Computed values

r2SCAN, with independent particles predicts that In2AuLa5 in #140 (gap: HSE06) has an absorber thickness for OD = 3 at λ = 193 nm of 55 nm, a Re(ñ) of the film at 193 nm of 1.04 and an extinction coefficient k of the film at 193 nm of 2.05. TASK gives Zn3Rb2O4 in #15 a calculated E_g,dir^TASK − E_g,fund^TASK of 0.00 eV. Boltzmann equation in the hybrid HSE06 gives calcium pyroantimonate in #74 a ratio of coherences' conductivity κ_C to total lattice thermal conductivity at room temperature (Boltzmann equation, HSE06) of 23.92 %, a max-to-min anisotropy ratio of the phonon thermal conductivity at room temperature from HSE06 BTE calculations of 1.36, a phonon thermal conductivity κ_ph in the direction where it is lowest, from the Boltzmann equation with HSE06 at room temperature of 2.41 W/m-K, a mode-averaged phonon linewidth normalized by frequency at room temperature with the HSE06 hybrid functional of 4.8 % and an average lattice thermal conductivity at room temperature (HSE06) of 2.81 W/m-K. r2SCAN0 gives HfRb2O3 in #63 an enthalpy of formation of -2.70 eV atom⁻¹. HSE06 hybrid DFT gives Nb2S9 in #2 a calculated lowest direct bandgap of 2.07 eV. r2SCAN meta-GGA predicts that the (11-20) AlFe4Ge surface in #156 has a WF of 4.64 eV. MPB, on r2SCAN with the gap of HSE06 gives ScNbO4 in Cmcm a minimum waveguide pitch (two guides, λ = 450 nm) of 588 nm. r2SCAN+rVV10, Reuss's bound at 300 K gives magnesium tetraboride in #62 a bulk modulus (Reuss bound) at room temperature calculated with r²SCAN of 156.1 GPa. PBEsol, with the gap widened to HSE06's gives AlZnAsS in #160 an electronic dielectric constant with a scissor shift to the HSE06 band gap of 6.6 and an ε_static (E_g widened to the HSE06 value) of 9.7. r2SCAN meta-GGA predicts that half-Heusler MgLiSb has a theoretical density of 3.48 g cm⁻³, a decomposition energy ΔE_d (compound minus competing phases) of -85 meV/atom and an E_coh per atom of 2.65 eV atom⁻¹. DFT-LDA gives the (103) surface of Li3Sr3Ni4N4 in Immm (no spin) a WF of 2.51 eV. r2SCAN meta-GGA gives AlGaBeTe4 in #82 a bulk modulus of 38 GPa. r2SCAN meta-GGA gives the (10-14) HfYN2 surface in #166 a WF of 1.60 eV. r2SCAN+rVV10 gives bismuth tantalate in #141 an enthalpy of formation of -2.27 eV atom⁻¹. r2SCAN+rVV10 gives the (0001) hexagonal Bi2Ge2Te5 surface in #164 a surface energy σ of 0.15 J m⁻². r2SCAN+rVV10 predicts that ZnZr3O in #63 has a magnetic moment of 0.00 μB/atom.